{"formula": "ScHfZr6", "sg": "#38", "case": "Sc_i^{0} center, 32-atom host supercell", "xc": "SCAN+rVV10", "density of states within about 0.4 eV of the Fermi level [states/eV per atom]": 0.997}
{"formula": "U4ReOsAl6", "sg": "#164", "xc": "mBEEF", "density of states within about 0.4 eV of the Fermi level [states/eV per atom]": 1.317, "spin polarisation near the Fermi level [%]": 67.35, "largest spin moment on one atom [μB]": 2.439}
{"formula": "HfZrPtS6", "sg": "#156", "case": "V_S^{0} center (site 6 of 6), 36-atom host supercell", "xc": "r2SCAN+rVV10", "remark": "doubtful: the moment doesn't fit the electron count, so bands are partly filled on this k-mesh", "net spin moment of the cell [μB]": 1.865, "largest spin moment on one atom [μB]": 0.235}
{"formula": "HfCrP (10-10) surface", "sg": "#189", "case": "11.4 Å thick film", "xc": "DFT (r2SCAN)", "remark": "doubtful", "work function [eV]": 4.01}
{"formula": "SrCa3Hf4O12", "sg": "#6", "case": "Sb_Ca center (site 2 of 3), 1 in every 6 substituted", "xc": "DFT (r2SCAN)", "net spin moment of the cell [μB]": 1, "largest spin moment on one atom [μB]": 0.182}
{"formula": "CaMnGe2O7", "sg": "#5", "case": "V_O^{0} center (site 2 of 4), 33-atom supercell, referenced to the pure elements", "xc": "hybrid DFT (HSE06)", "defect formation energy [eV]": 2.65}
{"formula": "NbCr2Se6", "sg": "#12", "case": "two-dimensional crystal, 1-layer", "xc": "hybrid DFT (HSE06)", "density of states within about 0.2 eV of the Fermi level [states/eV per atom]": 0.194, "spin polarisation near the Fermi level [%]": 31.05, "largest spin moment on one atom [μB]": 3.022}
{"formula": "Hf2CoSn (100) surface", "sg": "#11", "case": "16.3 Å thick film", "xc": "DFT-PBEsol", "surface energy [J/m²]": 1.43}
{"formula": "Hf7ZrN8", "sg": "#2", "case": "V_Hf^{0} center (site 4 of 4), 32-atom host supercell", "xc": "DFT (LDA)", "density of states within about 0.4 eV of the Fermi level [states/eV per atom]": 0.247}
{"formula": "Fe3Ni7", "sg": "#12", "xc": "DFT-PBEsol", "density of states within about 0.2 eV of the Fermi level [states/eV per atom]": 0.845, "spin polarisation near the Fermi level [%]": -61.36, "shear modulus (Hill average) [GPa]": 105.1, "Young's modulus (Hill average) [GPa]": 272.1, "largest spin moment on one atom [μB]": 2.828, "Poisson's ratio (Hill average)": 0.294}
{"formula": "Ca3Sn", "sg": "P63/m", "case": "(10-11) surface, 12.4 Å film", "xc": "hybrid DFT (HSE06)", "density of states within about 0.2 eV of the Fermi level [states/eV per atom]": 0.420}
{"formula": "Ag2ClBr", "sg": "I-42d", "case": "(110) surface, 8.5 Å film", "xc": "TASK", "ionization potential [eV]": 6.71}
{"formula": "Te2As2S", "sg": "#166", "case": "two-dimensional crystal, 2 monolayers", "xc": "rVV10", "mean electron mass [electron masses]": 0.08}
{"formula": "MoIr2 (100) surface", "sg": "#62", "case": "7.1 Å thick film", "xc": "hybrid DFT (HSE06)", "density of states within about 0.2 eV of the Fermi level [states/eV per atom]": 0.767}
{"formula": "3R delafossite YCuO2", "case": "Mn_Cu center, 1 in every 7 substituted", "xc": "hybrid DFT (HSE06)", "computed widest gap near the Fermi level [eV]": 1.825, "computed gap between filled and empty levels [eV]": 1.825, "net spin moment of the cell [μB]": 4, "largest spin moment on one atom [μB]": 3.645, "experiment": "undoped YCuO2 (phase not stated): optical gap = 3.5 eV"}
{"formula": "NpSeO5", "sg": "#11", "case": "two-dimensional crystal, 1-layer", "xc": "rVV10", "largest spin moment on one atom [μB]": 0.787}